First-principles data

| compound | system | theory | remark | result |
|---|---|---|---|---|
| amorphous Ga-Zn-O with Ga:Zn = 5:1 | Ga atom (neighbours O at 1.85, 1.86 and 1.88 Å; H at 1.55 Å; nearest metal Ga at 2.75 Å; 1.55 Å from the defect) at interstitial H (charge -1; as H on metal; nearest metals Ga at 1.5 Å, Ga at 2.5 Å, Ga at 2.8 Å, Ga at 2.9 Å and Ga at 2.9 Å) | r²SCAN | such values missed their lab check; a learned potential made the glass; usually not the lowest form at this charge; includes a lasting rearrangement of the glass | ⁷¹Ga NMR quadrupolar coupling parameter C_Q 21.3 MHz; quadrupolar asymmetry 0.88 |
| amorphous In-Ga-O with In:Ga = 1:2 | Ga atom (bonded to 4 O; 2.84 Å from the defect) at interstitial H (charge -1; as H on metal; nearest metals Ga at 1.5 Å, Ga at 1.9 Å, Ga at 2.8 Å, In at 3.0 Å and Ga at 3.1 Å) | LAK on r2SCAN geometries | such values missed their lab check; a learned potential made the glass; usually not the lowest form at this charge | ⁷¹Ga NMR quadrupolar coupling parameter C_Q 16.1 MHz |
| amorphous mixed oxide of indium, gallium and zinc in the atomic proportions 2:1:1 | Ga atom (bonded to 4 O at 1.86 to 1.92 Å), undefected host, quenched structure no. 8 | r²SCAN | such values missed their lab check; a learned potential made the glass | ⁷¹Ga NMR quadrupolar coupling parameter C_Q 14.8 MHz; quadrupolar asymmetry 0.81 |
| amorphous Ga-Zn oxide (Ga:Zn = 1:1) | Ga atom (bonded to 4 O; 3.54 Å from the defect) at interstitial H (charge -1; as H on metal; nearest metals Zn at 1.6 Å, Zn at 2.2 Å, Zn at 2.4 Å, Zn at 2.8 Å and Ga at 2.8 Å) | r²SCAN | such values missed their lab check; a learned potential made the glass; usually not the lowest form at this charge; includes a lasting rearrangement of the glass | ⁷¹Ga NMR quadrupolar coupling parameter C_Q 25.4 MHz; quadrupolar asymmetry 0.46 |
| amorphous mixed oxide of indium, gallium and zinc in the atomic proportions 2:3:1 | Ga atom (bonded to 5 O at 1.85 to 2.06 Å), undefected host, quenched structure no. 5 | r²SCAN | such values missed their lab check; a learned potential made the glass | ⁷¹Ga NMR quadrupolar coupling parameter C_Q -14.1 MHz; quadrupolar asymmetry 0.57 |
| Ga2O3 with an amorphous structure | Ga atom (bonded to 4 O at 1.84 to 1.87 Å), undefected host, quenched structure no. 7 | r²SCAN | such values missed their lab check; a learned potential made the glass | ⁷¹Ga NMR quadrupolar coupling parameter C_Q -11.0 MHz; quadrupolar asymmetry 0.53 |
| amorphous mixed oxide of indium, gallium and zinc in the atomic proportions 3:2:1 | Ga atom (bonded to 4 O; 3.14 Å from the defect) at an O vacancy (charge +2; the missing O was bonded to 1 In, 2 Ga and 1 Zn; nearest metals In at 2.3 Å, Zn at 2.4 Å, Ga at 2.6 Å, Ga at 2.7 Å and Ga at 3.1 Å) | LAK on r2SCAN geometries | such values missed their lab check; a learned potential made the glass | ⁷¹Ga NMR quadrupolar coupling parameter C_Q 24.0 MHz |
| amorphous Ga-Zn oxide (Ga:Zn = 2:1) | Ga atom (bonded to 4 O; 3.07 Å from the defect) (the higher in coupling of 2 such) at an O vacancy (charge +2; the missing O was bonded to 2 Ga and 1 Zn; nearest metals Ga at 1.8 Å, Zn at 2.3 Å, Ga at 2.4 Å, Ga at 3.1 Å and Ga at 3.1 Å) | LAK on r2SCAN geometries | such values missed their lab check; a learned potential made the glass; the sign means little, as η is near 1 | ⁷¹Ga NMR quadrupolar coupling parameter C_Q 8.3 MHz |